Computed values

We ran GGA-PBEsol on Ag6 Bi1 O8 Sb1 in No. 3 (on the lattice of Na6BiSbO8) and found that its average nearest-neighbour interatomic distance is 2.149 Å and its average distance from the Ag site to its first coordination shell is 2.394 Å.
When Ag1 In1 Li4 Sn2 in No. 166 (+1.5% uniaxial strain along [11-20], other dimensions held) is calculated with GGA-PBE, the average nearest-neighbour interatomic distance is 2.832 Å, the minimum first-shell coordination distance d_min of Ag is 2.834 Å and the distance from Ag to its farthest first-shell neighbor is 2.910 Å.
When C3 Mo1 Nb5 O3 in No. 156 (on the lattice of Nb5MoC3N3) is calculated with r²SCAN, the average nearest-neighbour interatomic distance is 2.168 Å and the mean bond length between the O site and its 6 nearest neighbours is 2.265 Å.
We ran GGA-PBE on Cr2 Gd1 K1 O6 in No. 123 (on the lattice of KGdMo2O6) and found that its average nearest-neighbour interatomic distance is 2.133 Å and its mean bond length between the Cr site and its 6 nearest neighbours is 1.996 Å.
When Ba2 O6 Sc1 Ta1 in No. 123 (on the lattice of Ba2FeTaO6) is calculated with DFT-LDA, the average nearest-neighbour interatomic distance is 2.107 Å and the mean bond length between the Sc site and its 6 nearest neighbours is 2.024 Å.
We ran GGA-PBEsol on As1 Ga2 In3 Sb4 in No. 160 (-2.4% biaxial strain in the (0001) plane, other dimensions held) and found that its average nearest-neighbour interatomic distance is 2.647 Å, its minimum first-shell coordination distance d_min of Ga is 2.584 Å and its distance from Ga to its farthest first-shell neighbor is 2.641 Å.
We ran rev-vdW-DF2 on Al2 Cl1 P1 in No. 187 (on the lattice of Ga2PCl) and found that its average nearest-neighbour interatomic distance is 2.469 Å and its mean bond length between the Al site and its 3 nearest neighbours is 2.469 Å.
We ran GGA-PBEsol on TiO2 in P3121 (+3.6% biaxial strain in the (0001) plane, other dimensions held) and found that its average nearest-neighbour interatomic distance is 1.839 Å, its minimum first-shell coordination distance d_min of Ti is 1.839 Å and its distance from Ti to its farthest first-shell neighbor is 1.839 Å.